Crystal, Symmetry, Method, Result
La6Rh4Y, "P1, #1", r²SCAN, mean La Bader volume 26.6 Å3; mean Y Bader volume 19.7 Å3; mean Rh Bader volume 31.3 Å3
boron trioxide, "P2_12_12_1, #19", r²SCAN, mean B Bader volume 1.2 Å3; mean O Bader volume 11.2 Å3
LaO6SbSr2, "P2_1/c, #14", r²SCAN, mean Sr Bader volume 17.1 Å3; mean La Bader volume 18.0 Å3; mean Sb Bader volume 9.0 Å3; mean O Bader volume 15.0 Å3
AgAl2Au7, "I4/mmm, #139", r²SCAN, mean Ag Bader volume 15.7 Å3; mean Au Bader volume 22.0 Å3; mean Al Bader volume 5.5 Å3
PtH14C10O4, "P-1, #2", r2SCAN+rVV10, mean Pt Bader volume 21.7 Å3; mean H Bader volume 6.5 Å3; mean C Bader volume 9.0 Å3; mean O Bader volume 14.2 Å3
Sr2(OH)2IBr, Cm, r²SCAN, mean Sr Bader volume 19.1 Å3; mean O Bader volume 18.9 Å3; mean H Bader volume 3.4 Å3; mean I Bader volume 51.3 Å3; mean Br Bader volume 44.8 Å3
Ca3Fe5O16Sn3, "Pm, #6", r2SCAN+U, mean Ca Bader volume 10.9 Å3; mean Fe Bader volume 8.1 Å3; mean Sn Bader volume 10.1 Å3; mean O Bader volume 13.0 Å3
CaO6U2, "Immm, #71", r2SCAN+U, mean Ca Bader volume 11.0 Å3; mean U Bader volume 14.8 Å3; mean O Bader volume 12.6 Å3